First-principles data

Ca₂PO₃N (Pnma), (100) surface, top layer CaN, then half a plane of O, P and Ca, from the bulk band edges | HSE06 | ionization potential: 5.87 eV